ZnSnO3 (space group Amm2) was studied in MACE-MPA-0+D3(BJ) (machine-learned potential), where its min. optical phonon freq. at Γ (imag. as negative) equals -43.58 cm⁻¹.

Within r²SCAN, rhombohedral CdTl₄P₄S (space group R3m, no. 160) (lattice fixed to that of CdIn₄P₄S) is found to have a min. optical phonon freq. at Γ (imag. as negative) of 23.68 cm⁻¹.

Within HSE06+D3, cubic H (space group Pa3̄, no. 205) (at 1 GPa) (remark: doubtful: two programs disagree under rVV10) is found to have a min. optical phonon freq. at Γ (imag. as negative) of 43.86 cm⁻¹.

Within PBEsol, monoclinic HfO₂ is found to have a min. optical phonon freq. at Γ (imag. as negative) of 116.0 cm⁻¹, a one-third of the trace of the high-frequency dielectric tensor of 4.949 and a n_avg (long-wavelength limit, mean over directions) of 2.225. In experiments on HfO2 (monoclinic, P21/c), the refractive index is 1.88 (film, at 630 nm, sputtered 120 min, 410 nm thick, spectrophotometry). In experiments on HfO2 (phase not stated), the electronic permittivity is 4 (refractive index squared).

Within r2SCAN+rVV10, rhombohedral graphite (C) (at 1.5 GPa) is found to have a min. optical phonon freq. at Γ (imag. as negative) of 875.1 cm⁻¹.

Within PBEsol, tetragonal AgAuSn₂ (space group P4/mmm, no. 123) is found to have a min. optical phonon freq. at Γ (imag. as negative) of 38.76 cm⁻¹.

Within PBEsol, CsMgP (space group P4/nmm) is found to have a min. optical phonon freq. at Γ (imag. as negative) of 59.76 cm⁻¹, a direction-averaged lattice contribution to the thermal conductivity at room temperature of 3.038 W m-1 K-1, a κ_L (⊥ c, 300 K) of 4.051 W m-1 K-1 and a direction-averaged lattice contribution to the thermal conductivity at room temperature with every element isotopically pure of 3.067 W m-1 K-1.

Within MACE-MPA-0 (machine-learned potential), trigonal HfCrSi₂C₄ (space group P3m1, no. 156) is found to have a min. optical phonon freq. at Γ (imag. as negative) of 55.82 cm⁻¹.

Within PET-OMat-S (machine-learned potential), cubic HfNbV₄ (space group F4̄3m, no. 216) is found to have a min. optical phonon freq. at Γ (imag. as negative) of 150.4 cm⁻¹.

hexagonal PtZn₂Al (space group P6₃/mmc, no. 194) was studied in PET-OMat-S (machine-learned potential), where its min. optical phonon freq. at Γ (imag. as negative) equals 48.72 cm⁻¹.

Within r²SCAN, rhombohedral Hf₂Nb₅ (space group R3̄m, no. 166) is found to have a min. optical phonon freq. at Γ (imag. as negative) of 23.54 cm⁻¹.

Within HSE06, trigonal LiSrCuF₆ (space group P312, no. 149) (uniaxial strain ∥ [11̄00]: +1.5%) is found to have a min. optical phonon freq. at Γ (imag. as negative) of 93.08 cm⁻¹.